Computed values

Crystal, Space group, System, Method, Remark, Result
wurtzite AlN, P63mc, "vanadium (V, which isn't a vacancy) on Al's site, net spin 2 μB at charge 0 and 3 μB at charge -1", DD-r2SCAN, such values missed their lab check, emission bandwidth at 0 K for hole capture by a center of charge -1 0.64 eV
monoclinic ZrO2, P21/c, "Au on Zr's site, net spin 1 μB at charge +2 and 0 μB at charge +1, in a metastable form at charge +1", HISS, such values missed their lab check, 0 K emission peak width (FWHM) for capture of a CBM electron by the +2 charge state 0.59 eV
anatase (TiO2), -, "Co at the Ti position, total magnetic moment 3 μB for q = +2 and 2 μB for q = +1, metastable configuration at q = +1", hybrid DFT (HSE06), the same atoms are lower as another defect; the spin is unsure; such values missed their lab check, 0 K emission peak width (FWHM) for capture of a CBM electron by the +2 charge state 0.52 eV
wurtzite GaN, P63mc, "In on Ga's site next to a vacancy of Ga, net spin 3 μB at charge 0 and 2 μB at charge -1", DFT (r2SCAN), the spin is unsure; such values missed their lab check, 0 K emission peak width (FWHM) for capture of a CBM electron by the 0 charge state 0.31 eV; emission bandwidth at 0 K for hole capture by a center of charge -1 0.32 eV
HfSiO4, I41/amd, "Mn on Hf's site, net spin 3 μB at charge 0 and 4 μB at charge -1", DD-r2SCAN, such values missed their lab check, 0 K emission peak width (FWHM) for capture of a CBM electron by the 0 charge state 0.67 eV
sinoite (Si2N2O), -, "Sb at the Si position, total magnetic moment 0 μB for q = +1 and 1 μB for q = 0", HISS, such values missed their lab check, 0 K emission peak width (FWHM) for capture of a CBM electron by the +1 charge state 0.52 eV; emission bandwidth at 0 K for hole capture by a center of charge 0 0.64 eV
α-Al2O3, R-3c, "Cu on Al's site, net spin 2 μB at charge 0 and 1 μB at charge -1", hybrid DFT (HSE06), such values missed their lab check, 0 K emission peak width (FWHM) for capture of a CBM electron by the 0 charge state 0.71 eV; emission bandwidth at 0 K for hole capture by a center of charge -1 0.66 eV
3C-SiC, F-43m, "interstitial H, net spin 1 μB at charge 0 and 0 μB at charge -1, in a metastable form at charge 0", DD-r2SCAN, one charge is never the lowest (negative U); such values missed their lab check, 0 K emission peak width (FWHM) for capture of a CBM electron by the 0 charge state 0.45 eV; emission bandwidth at 0 K for hole capture by a center of charge -1 0.46 eV
baddeleyite-type HfO2, -, "H–O complex (H_{i}–O_{i}), total magnetic moment 1 μB for q = 0 and 0 μB for q = -1", hybrid DFT (HSE06), one charge is never the lowest (negative U); such values missed their lab check, 0 K emission peak width (FWHM) for capture of a CBM electron by the 0 charge state 0.63 eV
zinc-blende CdTe, -, "Ni at the Cd position, total magnetic moment 2 μB for q = 0 and 1 μB for q = -1", hybrid DFT (HSE06), such values missed their lab check, 0 K emission peak width (FWHM) for capture of a CBM electron by the 0 charge state 0.10 eV; emission bandwidth at 0 K for hole capture by a center of charge -1 0.11 eV
β-Si3N4, P6_3/m, "C–Ge complex (C_{Si}–Ge_{Si}), total magnetic moment 1 μB for q = -1 and 0 μB for q = -2", DFT (r2SCAN), such values missed their lab check, emission bandwidth at 0 K for hole capture by a center of charge -2 0.78 eV
CaF2, Fm-3m, "vacancy of F, net spin 0 μB at charge +1 and 1 μB at charge 0", HISS, such values missed their lab check, emission bandwidth at 0 K for hole capture by a center of charge 0 0.65 eV